Calculated properties

formula & symmetry & case & method & remark & result \\
\hline
pristine NiAl(110) & - & I atom (bonded to 2 Ni of the surface; one of 2 alike) of intact adsorbed SiH2I2, surface coverage 1.08 nm⁻² & PBEsol ΔSCF on r2SCAN+rVV10 geometries & its lab check passed, but had no case like this; partly dissociated, with a bond stretched by over 18% & BE(I 3d5/2) relative to the Fermi edge with single-line experimental calibration 620.06 eV \\
reaction chain-C6* → CCCCC* + C* on Ni/Si-terminated NiSi(111) & - & chain-C6: a chain of bare carbon atoms & optB88-vdW//rev-vdW-DF2 & not checked against measurements; the surface itself rearranges & reaction energy at infinite separation of the adsorbed species 0.11 eV \\
P segregated at the Σ5 (310)[001] symmetric tilt grain boundary in fcc Ir & - & on an Ir site at a distance of 0.6 Å from the grain boundary plane, 1 solute atom per 0.94 nm² of boundary & r2SCAN meta-GGA & this method missed its lab check & energy change on moving the solute from a substitutional site in bulk Ir to the segregation site -1.63 eV \\
the gas-phase reaction BCl2(NMe2) → BCl2 + NMe2 & - & - & r2SCAN-D4//PBE0-D3(BJ) & not checked against measurements & BDE at 298 K 483.1 kJ mol⁻¹ \\
Gd in place of Hf at the 180° domain wall on (100) in polar orthorhombic (Pca21) HfO2 & - & with the tetragonal pattern kept and the polar layers in register, charge -1, defect at (0.5, 0, 0.5) of the non-polar parent's cell, one defect per 51 Å² of wall, wall moving with oxygen staying in its cation tetrahedron & PBEsol on r2SCAN+rVV10 geometries & not checked against measurements; depends on the cell's width & ΔE‡ for motion of the undefected domain wall, same area of wall 0.321 eV \\
P-4m2 phase of Si3Ge with tin substituted for 2.08% of its silicon atoms (7.5×10²⁰ dopants per cm³) & - & ordered alloy, periodic array of neutral dopants, site beside 2 Si and 2 Ge, at the undoped r2SCAN lattice, site symmetry mm2, no spin-orbit coupling & HSE06 on r2SCAN geometries & not checked against measurements; another form is close in energy, and other methods may prefer it & ΔE_VBM (doped minus undoped, host cores aligned) 0.029 eV; band-unfolding weight of the VBM state 98 %; proportion of the VBM wavefunction residing on Sn 3.3 %; change in CBM energy due to doping, with the host atom cores as reference 0.001 eV; retained spectral weight at the conduction band minimum (CBM) 99 %; tin character of the conduction band edge 1.8 % \\
Si & Fd-3m & B on Si's site at the 30° Shockley partial, Burgers vector 1/6⟨112⟩, line along ⟨110⟩, glide plane (111), core structure: glide set, with its core atoms paired along the line, one defect per 15.4 Å of line & r2SCAN meta-GGA & this method missed its lab check & dislocation binding energy for a Fermi level 0.14 eV above the valence band maximum, positive if attractive 0.25 eV; dislocation binding energy for a Fermi level 0.73 eV above the valence band maximum, positive if attractive 0.25 eV \\
reaction SiCH3* → CH3* + Si* on Co/Si-terminated CoSi(100) precovered with 7.7 O per nm² & - & periodic surface cell of 1.17 square nanometres & rev-vdW-DF2 & the layer has a lower arrangement that the search missed; the surface itself rearranges; counts from the reactant's rearranged layer & r(C···Si) of the scissile bond in the transition structure 2.25 Å; magnitude of the imaginary vibrational wavenumber at the saddle point, slab kept rigid 252 1/cm; transition-state net Bader charge of the adsorbate 0.17 e; ΔE_ZPE‡ for the forward reaction -0.05 eV \\
cubic Y2O3 & Ia-3 & N on O's site next to a vacancy of Y, in its lowest form at each charge & HSE06 hybrid DFT & the supercell may bias an open shell's anisotropy; not checked against measurements & thermodynamic transition level ε(+2/+1) relative to the valence band maximum at a hydrostatic volumetric strain of -1.5% 2.143 eV; thermodynamic transition level ε(+2/+1) relative to the valence band maximum at a hydrostatic volumetric strain of +1.5% 2.241 eV; thermodynamic transition level +2/+1 above the valence band edge for -2% biaxial strain on (001), in the most stable defect orientation 2.007 eV; thermodynamic transition level +2/+1 above the valence band edge for +2% biaxial strain on (001), in the most stable defect orientation 2.171 eV; (+2/+1) charge transition level above the VBM at -1% strain under uniaxial stress along [110], most favorable defect orientation 2.142 eV; (+2/+1) charge transition level above the VBM at +1% strain under uniaxial stress along [110], most favorable defect orientation 2.206 eV \\
gaseous AsH2(NEt2) & - & - & PBE0-D3(BJ) & - & shortest As-H bond in the coordination sphere of the central atom 1.519 Å; longest As–H coordination distance at the As center 1.538 Å; distance from the central As to the ligand N atom 1.851 Å; IAO atomic charge at the As center 0.35 e; atoms-in-molecules (AIM) charge of the central As atom 1.04 e \\
W(110)-(2×1)-O (0.5 ML, threefold hollow sites) & - & reaction Hf(NEtMe)4 → C12H31HfN4* + H* (by C-H scission, on the surface's metal atoms; Hf(NEtMe)4 = tetrakis(ethylmethylamido)hafnium), 1.13 nm² periodic slab model & r2SCAN+rVV10 & not checked against measurements & reaction energy from the separated reactants to the adsorbed products, with the surface annealed -2.96 eV \\
polar dissociation of gaseous SiCl3(OSiH3) under electron impact (negative ion: SiCl3⁻, positive ion: rearranged SiH3O⁺) & - & - & ωB97M-V//ωB97X-D3(BJ) & not checked against measurements & 0 K thermochemical limit for the reaction 8.90 eV \\
polar orthorhombic (Pca21) ZrO2 with Y on 3.12% of the cation sites and F on 1.56% of the anion sites & - & stress-free, one quasi-random Zr31YO63F cell & HSE06 hybrid DFT & not checked against measurements & ⟨ε∞⟩ 4.63 \\
Ru(0001)-(2×2) with 0.25 ML of O in hcp sites & - & C atom (bonded to 3 H and C) of intact adsorbed Si(nPr)Cl3, surface coverage 0.99 nm⁻² & RPBE ΔSCF on r2SCAN+rVV10 geometries & its lab check passed, but had no case like this; at best metastable, as a reacted form is lower & BE(C 1s) relative to the Fermi edge with single-line experimental calibration 284.24 eV \\
atomic F adsorbed on α-cristobalite SiO2(101) with 4.9 Si-H per nm² & - & coverage 0.61 per nm², reacted: on 1 Si, H came loose from the slab, and in the surface 1 Si-H bond opened & rev-vdW-DF2//r2SCAN+rVV10 & not checked against measurements; other products may be lower & ΔE_ads, reactive, from the gas phase (exothermic < 0) -2.92 eV \\
gaseous TaClBr3 & - & name: tribromochlorotantalum & ωB97X-D3(BJ) & - & tantalum–chlorine distance 2.271 Å; central atom–ligand distance d(Ta–Br) 2.415 Å; smallest Br–Ta–Br valence angle 105 deg; largest bromine–tantalum–bromine bond angle 118 deg; smallest ∠(Br–Ta–Cl) 105 deg; maximum Br–Ta–Cl valence angle 120 deg \\
MoSi2 & #139 & C11b structure, uniaxial strain perpendicular to (100), in-plane lattice parameters fixed & r2SCAN meta-GGA & - & minimum eigenvalue of the acoustic tensor at 12% tensile strain 102.8 GPa; minimum eigenvalue of the acoustic tensor at 15% tensile strain 81.7 GPa \\
a free-standing (112) film of 8 cation layers cut from tetragonal (P42/nmc) Hf0.5Zr0.5O2 & - & indexed on a 3.6 × 3.6 × 5.2 Å cell, Hf and Zr in alternate planes, with 3 × (O added as a peroxide) on each face per 37 Å² cell & r2SCAN+rVV10 & not checked against measurements; it may have no barrier to the lower form; only metastable & mean bond length in cation plane 1 from the higher-E_vac surface 2.148 Å; mean bond length in cation plane 2 from the higher-E_vac surface 2.123 Å; mean bond length in cation plane 3 from the higher-E_vac surface 2.177 Å; mean bond length in cation plane 4 from the higher-E_vac surface 2.136 Å; mean bond length in cation plane 5 from the higher-E_vac surface 2.136 Å; mean bond length in cation plane 6 from the higher-E_vac surface 2.178 Å \\
gas-phase dissociative electron attachment e⁻ + MoCp(CO)2 → Mo(CO)2⁻ + Cp & - & - & PBE0-D3(BJ)//ωB97X-D3(BJ) & not checked against measurements & 0 K thermochemical limit for the reaction 3.04 eV \\
gas-phase dissociation YCl2(OiPr)⁺ → YCl(OiPr) + Cl⁺ & - & - & ωB97M-V//ωB97X-D3(BJ) & not checked against measurements & dissociation energy (T = 0 K) 8.94 eV \\
InGaZnO4 & P2/m & Mg on Zn's site next to Zn on Ga's site, Ga and Zn ordered in rows, charge 0, spin 1/2, about C1 symmetry, nucleus: In with 6 O at 2.16 to 2.21 Å, 4.61 Å from the atom with the most spin & HSE06 hybrid DFT & the isotropic part lacks core polarization & ¹¹⁵In hyperfine A-tensor eigenvalue with the smallest absolute value -11.5 MHz; principal ¹¹⁵In hyperfine coupling constant of intermediate magnitude -12.8 MHz; largest-magnitude principal value of the ¹¹⁵In hyperfine tensor -12.9 MHz \\
MoO2 adsorbed on Si-terminated Mo3Si(110) & - & - & rev-vdW-DF2 & - & vibrational zero-point energy change accompanying adsorption 0.05 eV; net Bader charge of the adsorbate -1.47 e; Δφ on adsorption at 1.35 nm² per adsorbate 0.20 eV; maximum harmonic vibrational wavenumber of the adsorbate 619 1/cm \\
thermal ALD of Mo on Mo(110) from MoOCl3, then H2 & - & doses: 10 Pa for 2 s then 100 Pa for 10 s, with 5 s purges & a mean-field microkinetic model on optB88-vdW//rev-vdW-DF2 (worse than guessing on published processes) & this model missed its lab check; saturation is unsure, as dense layers rebuild the surface; no growth of Mo; that may be false, as this functional puts deposition too far uphill; the outcome rests on a by-product's vapour pressure, which is very unsure & net Mo gain per ALD cycle at a substrate temperature of 100 °C 0.00 atoms/nm² \\
Si2N2O & Cmc21 & N on O's site, charge 0, spin 1/2, about Cs symmetry & r2SCAN on HSE06 geometries & - & total nitrogen spin population 0.98 electrons; total oxygen spin population 0.01 electrons; total silicon spin population 0.00 electrons \\
4H-SiC & - & interstitial O adjacent to interstitial H, 4H, q = -1, Cs symmetry & HSE06 at r2SCAN's lattice & the structure may be metastable in r2SCAN & length of the shortest H–Si bond at the defect center 1.513 Å; O-C bond distance at the defect site 1.396 Å \\
2H-MoS2 & #194 & Ir replacing Mo & r2SCAN+rVV10 with HSE06 band edges & spin-orbit coupling matters here, and is left out; less sure for a partly filled d or f shell & donor level (+/0) above Ev 0.60 eV; donor level (+/0) below Ec 0.88 eV; acceptor level (0/-) above Ev 0.85 eV; acceptor level (0/-) below Ec 0.62 eV \\
bare Cu(100) substrate & - & ordered monolayer of the phosphonic acid C6H7O3P (R-PO(OH)2 → RPO3* + H2, R = phenyl), 4.51 × 10¹⁴ molecules/cm², 2 per cell & optB88-vdW on rev-vdW-DF2 geometries & not checked against measurements & reaction energy per molecule relative to the uncoated surface and gas-phase molecules (negative = favorable) -1.62 eV \\
amorphous Al2O3 (7.2 F nm⁻²) & - & reaction Al* + PMe3(g) → Al(PMe3)* at a top Al atom (originally bonded to 2 O and 2 F), in-plane supercell area: 1.11 nm2 & RPBE//r2SCAN+rVV10 & not checked against measurements; one patch of a glass that a learned potential made; the surface is metastable, as it has a lower form & energy of reaction for ligand uptake -0.76 eV \\
TiP-type HfAs & #194 & r2SCAN-optimized geometry & LAK + Boltzmann transport with a constant mean free path & the same calculation in r2SCAN missed its lab check & initial slope dρ_H/dB of the ordinary Hall resistivity for B ∥ a at 295 K (negative if electron-like) -13.5 ×10⁻¹⁰ m³/C; normal Hall coefficient at 295 K in a weak magnetic field parallel to c (negative for n-type conduction) -7.43 ×10⁻¹⁰ m³/C; ordinary Hall coefficient R0 in the weak-field limit at 295 K, averaged over directions (negative for electron-like carriers) -11.5 ×10⁻¹⁰ m³/C \\
V_O defect in the interface region of a-HfO2 on a-In3GaZn2O8 & - & 0.5 Å into the amorphous In3GaZn2O8 from interface 1, total charge 0, reaction: the O vacancy + H2 → 2 H on its cations & r2SCAN + harmonic transition-state theory & one path at one site in one model; only H's modes are counted; no tunnelling; not checked against measurements & forward kinetic isotope effect, kH/kD, at 125 °C 4.5; forward kinetic isotope effect, kH/kD, at 400 °C 2.7; hydrogen/deuterium rate ratio of the back reaction at 125 °C 2.3; hydrogen/deuterium rate ratio of the back reaction at 400 °C 1.8 \\
wurtzite AlN in which Hf replaces 2.08% of the cations and C replaces 2.08% of the anions & - & no applied stress, one SQS realization with cell contents Al47HfCN47 & DFT-LDA & the same calculation in r2SCAN+rVV10 missed its lab check & thickness-mode electromechanical coupling coefficient kt² 9.6 % \\
isolated neutral Sb–Hg atom pair & - & collision: head-on, energy: CM frame, electronic state: lowest found & scalar-relativistic PBE0 & not checked against measurements & closest-approach distance at 1 eV 2.360 Å; closest-approach distance at 3 eV 2.099 Å; closest-approach distance at 10 eV 1.827 Å; closest-approach distance at 30 eV 1.569 Å; closest-approach distance at 100 eV 1.286 Å; closest-approach distance at 300 eV 1.033 Å \\